Cr1 Fe4 Rh1 [No. 216], +2.25% biaxial strain in the (001) plane by LDA (remark: doubtful) -> mean atomic volume 11.3 Å³/atom
Cs1 Sb1 Sr1 [No. 194] by SCAN+rVV10 -> average electron effective mass 0.37 m₀
Al1 Ga1 S2 Se1 [No. 36], +1.6% biaxial strain in the (010) plane, other dimensions held by HSE06+D3 -> calculated min. direct gap 3.377 eV, hole eff. mass (directional harmonic avg.) 0.902 m₀, ΔE vs. the undeformed cell 5.379 meV atom⁻¹, mean biaxial stress (tension positive) 2.652 GPa
Ge2 Ni3 Si2 Zr1 [No. 6], +3.6% shear strain between [010] and [100] by MS0 -> calculated energy gap 0.00 eV
Co2 Ni2 Ru1 Si10 [No. 160], -2.4% biaxial strain in the (0001) plane by r2SCAN -> unit-cell parameter a 3.684 Å, c-axis length 48.65 Å, crystal density 5.377 g/cm3, mean NN distance 2.277 Å, minimum first-shell distance around Ni 2.267 Å, longest Ni–neighbour distance in the first coordination sphere 2.401 Å
B4 Cr3 [No. 71], at 4 GPa by rSCAN -> electronic DOS in a window of about ±0.2 eV centered on the Fermi energy 0.597 states/eV per atom
Cs1 Mg1 Na1 Pb1 [No. 40], +1.5% uniaxial strain along [001], other dimensions held by r²SCAN+rVV10 (remark: doubtful: the average over energy may be far from the value at the Fermi level itself, and can even change the other way) -> electronic DOS in a window of about ±0.2 eV centered on the Fermi energy 0.327 states/eV per atom
As1 Ga1 Na1 [No. 12] by PET-OMat-S (machine-learned potential) -> mean atomic volume 24.0 Å³/atom